Relaxed structures from a DFT study of a free-standing (111) film of 8 cation layers cut from monoclinic (P21/c) Hf0.5Zr0.5O2; Hf and Zr in alternate planes, with 4 × (O replaced by 2 F) on each face per 49 Å² cell

They can include metastable forms, forms that only their symmetry keeps from distorting, and reference structures, such as a clean host or a free molecule. Many lattices were held, and may come from another functional. Learned potentials proposed many of the starting structures, and made any amorphous part.

A film (16 F, 16 Hf, 56 O and 16 Zr atoms), relaxed in r2SCAN+rVV10:
104
Lattice="7.2949 0 0 -3.1298 6.7151 0 0 0 37.6" pbc="T T F"
F 4.741 0.779 6.977
F 1.717 1.915 7.031
F 3.909 4.366 7.327
F -0.979 5.861 7.692
F -0.911 2.779 8.127
F 1.572 5.219 8.102
F -0.129 0.302 8.252
Zr 1.728 1.013 8.693
F 3.634 2.142 8.74
Zr 5.169 0.653 8.824
Hf -0.242 4.438 9.002
Hf 3.248 4.211 9.101
O 1.378 3.114 9.447
O 5.181 4.46 9.746
O 0.136 6.616 9.758
O 2.833 5.892 10.162
O 5.693 1.723 10.509
O 1.106 0.9 10.785
O 3.335 3.257 11.073
O -0.076 4.371 11.159
Zr 5.273 3.416 11.626
Zr 1.416 2.883 11.655
Hf 6.538 0.243 11.821
Hf -0.472 6.451 11.848
O -2.386 5.515 12.284
O 1.483 6.636 12.431
O -0.46 2.202 12.697
O 2.343 1.439 12.955
O 1.898 3.967 13.345
O 4.676 3.243 13.663
O -0.399 5.521 13.794
O 3.454 6.688 14.032
Zr 1.551 5.701 14.397
Zr -2.322 5.232 14.494
Hf 2.814 2.537 14.637
Hf 6.224 2.051 14.729
O 4.313 1.09 15.09
O 0.901 2.195 15.266
O 3.106 4.506 15.505
O -1.364 3.775 15.792
O -1.797 6.292 16.165
O 0.959 5.547 16.463
O 6.306 1.13 16.657
O 2.877 2.283 16.857
Zr 0.974 1.3 17.234
Zr 4.382 0.813 17.314
Hf 2.51 4.361 17.543
Hf -0.895 4.849 17.468
O 0.6 3.399 17.913
O 4.479 4.515 18.088
O 2.52 0.102 18.333
O 2.201 6.077 18.616
O 4.901 1.88 18.993
O 0.37 1.139 19.292
O 2.587 3.436 19.478
O -0.842 4.589 19.682
Zr 0.662 3.122 20.137
Zr 4.547 3.606 20.06
Hf 5.81 0.442 20.292
Hf -1.213 6.666 20.368
O 4.176 5.706 20.739
O 3.889 0.105 20.911
O 6.097 2.41 21.162
O 1.606 1.664 21.443
O 1.173 4.181 21.815
O 3.949 3.45 22.12
O -1.131 5.751 22.302
O 5.87 0.184 22.505
Zr 0.832 5.915 22.874
Zr 4.248 5.436 22.97
Hf 2.087 2.74 23.111
Hf 5.504 2.265 23.203
O 3.597 1.3 23.562
O 0.168 2.43 23.768
O 2.378 4.714 23.964
O 5.197 3.986 24.269
O -2.54 6.518 24.655
O 0.219 5.751 24.927
O 5.583 1.318 25.132
O 2.141 2.476 25.308
Zr 3.652 1.017 25.781
Zr 0.232 1.518 25.755
Hf 1.785 4.549 25.98
Hf -1.648 5.082 25.951
O -0.158 3.624 26.442
O 3.731 4.707 26.518
O 1.786 0.337 26.833
O 1.412 6.236 27.091
O 4.264 2.073 27.44
O 1.88 3.487 27.832
O -0.38 1.34 27.86
O -1.599 4.87 28.15
Zr 3.815 3.751 28.517
Zr 0.025 3.549 28.626
Hf 5.045 0.6 28.764
Hf 1.17 0.234 28.892
F 3.446 5.853 28.879
F 3.039 0.915 29.292
F 5.49 2.727 29.519
F 0.745 5.216 29.463
F 0.787 2.052 29.904
F 3.111 3.606 30.275
F -1.906 6.022 30.546
F 5.424 0.475 30.623

A film (16 F, 16 Hf, 56 O and 16 Zr atoms), relaxed in r2SCAN+rVV10:
104
Lattice="7.2949 0 0 -3.1298 6.7151 0 0 0 37.6" pbc="T T F"
F 4.717 0.784 7.023
F 1.718 1.926 7.078
F 3.906 4.369 7.372
F -0.986 5.866 7.736
F 1.568 5.224 8.145
F -0.918 2.783 8.172
F -0.133 0.312 8.287
Zr 1.725 1.017 8.736
F 3.629 2.148 8.793
Zr 5.167 0.661 8.866
Hf -0.246 4.444 9.046
Hf 3.243 4.217 9.145
O 1.372 3.12 9.491
O 5.176 4.466 9.79
O 0.133 6.619 9.801
O 2.831 5.9 10.202
O 5.686 1.728 10.554
O 1.102 0.905 10.827
O 3.33 3.267 11.119
O -0.081 4.375 11.202
Zr 1.411 2.887 11.699
Zr 5.269 3.421 11.669
Hf 6.533 0.248 11.864
Hf -0.477 6.456 11.891
O -2.39 5.52 12.328
O 1.479 6.639 12.473
O -0.464 2.206 12.74
O 2.34 1.443 12.997
O 1.891 3.97 13.39
O 4.672 3.247 13.706
O -0.403 5.527 13.837
O 3.449 6.692 14.077
Zr 1.547 5.704 14.441
Zr -2.326 5.236 14.537
Hf 2.81 2.54 14.681
Hf 6.22 2.055 14.772
O 4.308 1.094 15.134
O 0.898 2.196 15.308
O 3.103 4.509 15.548
O -1.366 3.78 15.833
O -1.805 6.293 16.209
O 0.955 5.55 16.507
O 6.301 1.139 16.702
O 2.872 2.285 16.902
Zr 0.971 1.302 17.277
Zr 4.379 0.816 17.358
Hf -0.899 4.85 17.511
Hf 2.506 4.365 17.587
O 0.596 3.403 17.957
O 4.477 4.511 18.131
O 2.517 0.101 18.375
O 2.205 6.082 18.654
O 4.888 1.877 19.043
O 0.365 1.14 19.333
O 2.58 3.453 19.526
O -0.848 4.588 19.731
Zr 4.542 3.604 20.106
Zr 0.657 3.122 20.179
Hf 5.807 0.438 20.34
Hf -1.216 6.666 20.409
O 4.177 5.707 20.785
O 3.892 0.085 20.952
O 6.094 2.401 21.207
O 1.623 1.673 21.466
O 1.142 4.167 21.875
O 3.947 3.454 22.166
O -1.139 5.8 22.359
O 5.865 0.169 22.563
Zr 0.831 5.909 22.92
Zr 4.256 5.425 23.021
Hf 2.08 2.719 23.153
Hf 5.506 2.264 23.253
O 3.604 1.298 23.603
O 0.179 2.365 23.805
O 2.377 4.683 24.009
O 5.271 4.01 24.269
O -2.593 6.479 24.762
O 0.219 5.761 24.981
O 5.559 1.38 25.21
O 2.128 2.419 25.361
Zr 3.651 0.989 25.828
Zr 0.228 1.496 25.827
Hf 1.817 4.501 26.017
Hf -1.639 5.061 26.019
O -0.119 3.622 26.461
O 3.789 4.471 26.496
O 1.738 0.297 26.974
O 1.514 6.226 27.078
O 4.206 1.936 27.575
O -0.394 1.437 27.921
O 1.886 3.484 27.889
O -1.566 4.774 28.203
Zr 0.024 3.507 28.643
Zr 3.849 3.68 28.567
F 3.493 5.782 28.59
Hf 4.997 0.473 28.823
Hf 1.054 0.263 29.066
F 3.035 0.833 29.486
F 0.902 5.308 29.457
F 5.437 2.659 29.628
F 0.916 2.133 29.974
F 6.319 0.483 30.329
F 3.131 3.753 30.333
F -1.863 5.842 30.577
